Computed values

ordered Zn₀.₅Hg₀.₅S in P3m1
functional: LDA
remark: doubtful: the gap is so narrow that the bands may be inverted
CBM effective mass: 0.05 m0

CdZnTe2 in Cm, +1.5% biaxial strain in the (001) plane
functional: optB88-vdW
CBM effective mass: 0.07 m0

As5 Bi3 O12 in P1
functional: PBE+D3(BJ)
CBM effective mass: 1.40 m0

matlockite (PbFCl), at 4 GPa
functional: PBE
CBM effective mass: 0.40 m0

KPd2O3 in R-3m
functional: RPBE
remark: doubtful
CBM effective mass: 3.13 m0

Al3 As2 Sb1 in Cm
functional: PBEsol
remark: doubtful
CBM effective mass: 0.33 m0

Ge1 Hf1 O6 Zn2 in R3
functional: revPBE
CBM effective mass: 0.31 m0

14H-silicon carbide in P3m1, -0.8% uniaxial strain along [1-100]
functional: r2SCAN
CBM effective mass: 0.46 m0
measured: unstrained SiC (phase not stated): electron mass 0.6 m_e

ordered Cs₀.₅Li₀.₅PbBr₃ in P4/mmm
functional: PBE+D3
CBM effective mass: 0.19 m0

defect chalcopyrite zinc thiogallate, -1% biaxial strain in the (001) plane
functional: r2SCAN
CBM effective mass: 0.25 m0

ordered MoS₁.₅Se₀.₅, sheet
functional: r2SCAN
CBM effective mass: 0.45 m0

ordered PbS₀.₂₅Se₀.₅Te₀.₂₅ in Pmm2, -3% biaxial strain in the (001) plane
functional: rev-vdW-DF2
remark: doubtful: the gap is so narrow that the bands may be inverted
CBM effective mass: 0.41 m0

C2 Ge1 Li3 in Imm2
functional: PBEsol
CBM effective mass: 0.80 m0

YSc4AlN6 in Cm
functional: r2SCAN
remark: doubtful
CBM effective mass: 0.28 m0

ordered LiTa₀.₅Nb₀.₅O₃ in R3̄
functional: PBE
CBM effective mass: 0.63 m0

As2 Ca1 O6 in P3̄1m
functional: PBE+D3(BJ)
CBM effective mass: 0.46 m0